DFT results

Task: estimate the DFT-PBEsol result for delafossite AuAlO2 (R-3m, #166).
Answer: formation energy from the elements -1.94 eV per atom

Q: What does DFT-PBEsol give for Ga2AlN2Sb (P3m1, #156)?
A: The formation energy from the elements is -0.46 eV per atom.

Q: What does MACE-MPA-0 (machine-learned potential) give for IrRhCo2 (R-3m, #166)?
A: The formation energy from the elements is 0.07 eV per atom.

Task: estimate the DFT-PBEsol result for CsNdTe2 (R-3m, #166).
Answer: formation energy from the elements -1.34 eV per atom

Task: estimate the PBE+U result for Gd3ReO7 (Cmcm, #63).
Answer: formation energy from the elements -3.28 eV per atom

Task: estimate the PET-MAD-S 1.6+D3(BJ) (machine-learned potential) result for PbCl2-type SrF2.
Answer: formation energy from the elements -4.29 eV per atom
When SrF2 (Fm-3m) is measured, the formation enthalpy is -289 kcal/mol (298 K).

Task: estimate the DFT-PBE result for Hf2TiVO8 (Pm, #6).
Answer: formation energy from the elements -3.06 eV per atom

Q: What does DFT-PBE give for Ba3HfNb2O9 (P4/mmm, #123)?
A: The formation energy from the elements is -3.05 eV per atom.

Task: estimate the SevenNet-l3i5 (machine-learned potential) result for NbP2O6 (Pbca, #61).
Answer: formation energy from the elements -1.81 eV per atom

Q: What does DFT-PBE give for V2Se5 (I4/mmm, #139) (remark: doubtful: it includes the strain energy of another functional's geometry)?
A: The formation energy from the elements is -0.19 eV per atom.

Task: estimate the DFT-PBE result for Y2Rh2CoSn5 (Cmc21).
Answer: formation energy from the elements -0.60 eV per atom

Task: estimate the DFT-PBEsol result for ordered PtGe0.5Si0.5 (P21/m, #11).
Answer: formation energy from the elements -0.62 eV per atom

Q: What does vdW-DF-cx give for Mo6C5 (C2/m, #12) (remark: doubtful: it includes the strain energy of another functional's geometry)?
A: The formation energy from the elements is -0.05 eV per atom.

Q: What does DFT-PBE give for NaLiSnMoO6 (R3, #146) (remark: doubtful: it includes the strain energy of another functional's geometry)?
A: The formation energy from the elements is -1.77 eV per atom.

Q: What does PW91 give for Zr4VCr2N7 (C2/m) (remark: doubtful: it includes the strain energy of another functional's geometry)?
A: The formation energy from the elements is -1.50 eV per atom.

Task: estimate the DFT-PBE result for ZnNiCd2F8 (Immm, #71) (remark: doubtful: it includes the strain energy of another functional's geometry).
Answer: formation energy from the elements -2.05 eV per atom

Q: What does DFT-PBEsol give for Hf6FeTeS (P-6, #174)?
A: The formation energy from the elements is -0.62 eV per atom.

Task: estimate the DFT (LDA) result for Hf3SiSe8 (C2/m, #12).
Answer: formation energy from the elements -0.95 eV per atom

Q: What does PBE+D3(BJ) give for AlB5N4P2 (P3m1)?
A: The formation energy from the elements is -0.24 eV per atom.

Q: What does DFT-PBEsol give for HfNbTi2Si4 (Pmmm)?
A: The formation energy from the elements is -0.53 eV per atom.

Task: estimate the DFT-r2SCAN result for V4CN3 (Pm-3m, #221).
Answer: formation energy from the elements -1.03 eV per atom

Q: What does DFT-PBE give for LuBiAl2O6 (P4/mmm, #123) (remark: doubtful: it includes the strain energy of another functional's geometry)?
A: The formation energy from the elements is -2.55 eV per atom.

Q: What does r2SCAN+D3(BJ) give for InGaSe2Te (R3m, #160)?
A: The formation energy from the elements is -0.47 eV per atom.

Q: What does PET-MAD-S 1.6+D3(BJ) (machine-learned potential) give for Ga4Se3S (P3m1)?
A: The formation energy from the elements is -0.72 eV per atom.